revTPSS predicts that Ag2InGaGeO6 in C2 has an effective mass of electrons of 0.38 m₀.
r²SCAN predicts that Si substituting for Ga (site 1 of 2) in InCu3Ga4O8 in Pmm2 (1 in 8) has a ΔE_sub of -1.29 eV.
optB86b-vdW predicts that ScNi4Au in F-43m has a DOS within ~0.4 eV of EF of 1.101 states/eV per atom.
r²SCAN predicts that CaCr2O6 in C2/m has a net magnetic moment μ of 0.22 Bohr magnetons per atom.
r²SCAN gives a (111)-oriented surface of Rb2MnI6 in Fm-3m (d_slab = 19.2 Å) a mean distance to the closest neighbouring atom of 2.984 Å, a slab thickness between the outermost nuclei of 16.26 Å and a shortest interatomic contact of 2.707 Å.
HSE06 gives Y2FeIrGa4 in Amm2 (remark: not the ground state) a net magnetic moment μ of 0.35 Bohr magnetons per atom.
AM05 gives a Te-for-Cl substitution (site 2 of 2) in Cs2ZrI3Cl3 in Fmm2 (doped with 8.33% tellurium) a theoretical electronic gap between occupied and empty levels of 0.432 eV.
r²SCAN predicts that a (001)-oriented surface of PdAuCu3 in C2/c (d_slab = 4.3 Å) has a workfunction of 5.07 eV.
r²SCAN predicts that Mn2Co3Ge in Cmmm has a DOS within ~0.4 eV of EF of 0.649 states/eV per atom, a spin polarization near the Fermi level of 25.97 % and a largest on-site spin moment of 3.385 Bohr magnetons.
GGA-PBEsol predicts that Ti4AlSiC2 in P-6m2 has a C33 of 305.3 GPa, a C44 of 134.3 GPa, a ν_VRH of 0.191, a longitudinal acoustic velocity (polycrystalline average) of 8.699 km s⁻¹, an aggregate shear-wave velocity VS of 5.376 km s⁻¹ and a Debye temperature derived from elastic moduli of 748.9 K.
MACE-MPA-0 (machine-learned potential) predicts that a (100)-oriented surface of Al4PAs2Sb in I-42m (d_slab = 14.4 Å) has a surface energy σ of 0.93 J/m².
PET-OMAD-S (machine-learned potential) gives TiTa4Mo5 in P4/mmm a lowest optical phonon frequency at Γ (imaginary shown as negative) of 33.07 cm-1.
HSE06 predicts that a (11-20)-oriented surface of RbCdInCl6 in P312 (d_slab = 10.0 Å) has a theoretical band-gap energy of 4.66 eV.
r²SCAN gives a Cd-for-In substitution in LaNiIn in P31m (1 out of 9) a ΔE_sub of 0.54 eV.
PET-OMat-S (machine-learned potential) gives a neutral Hf vacancy in ScHfPt6 in P4/mmm (32-atom host supercell, chemical potentials taken from the elemental phases) an energy of formation of 5.10 eV.
HSE06 predicts that a (001)-oriented surface of NaSO4 in P-1 (d_slab = 17.3 Å) has a theoretical smallest direct gap of 6.755 eV.